DFT results

With LAK with a full core hole on r2SCAN geometries, we obtain for an O atom (neighbours Zn at 1.91 Å (which has 4 O), Zn at 2.06 Å (5 O), In at 2.15 Å (5 O), In at 2.35 Å (6 O); 1.79 Å from the defect) at an O vacancy (charge +2; the missing O was bonded to 1 In, 1 Ga and 1 Zn; nearest metals In at 2.1 Å, Ga at 2.3 Å, Zn at 2.4 Å, In at 3.0 Å and In at 3.4 Å) in am-InGaZnO₄ (broadening of 1 eV, energy axis shifted so the ZnO peak matches experiment) (remark: such values missed their lab check; a learned potential made the glass) an O K-edge onset energy (σ = 0.25 Mb) of 531.47 eV, an O K-edge absorption centroid position in the 528–548 eV window of 538.12 eV, an oxygen K-edge absorption peak energy (1st of 3 peaks) of 533.7 eV, an O K-edge absorption peak energy (2nd of 3 peaks) of 537.4 eV and an O K-edge absorption peak energy (3rd of 3 peaks) of 542.0 eV.